DFT results

Crystal  Case  Method  Remark  Segregation energy per Ce atom from the film center, negative if favored [eV per Ce]
6-cation-layer unsupported (101) slab of anatase TiO2 (space group I41/amd)  2×1 cell with bare faces: 1 Ce substituted for Ti, 39 Å² cell, dopant layer = 2nd cation layer from the surface  PBEsol on r²SCAN+rVV10 geometries  the same calculation in r2SCAN+rVV10 missed its lab check  -0.080
a free-standing (001) film of 6 cation layers cut from monoclinic (P21/c) ZrO2  2×1 cell, bare, doped with 1 Ce for Zr per 54 Å² cell, dopants in the outermost cation layer  one-shot HSE06 on r²SCAN+rVV10 orbitals and geometries  the same calculation in r2SCAN+rVV10 missed its lab check  -0.888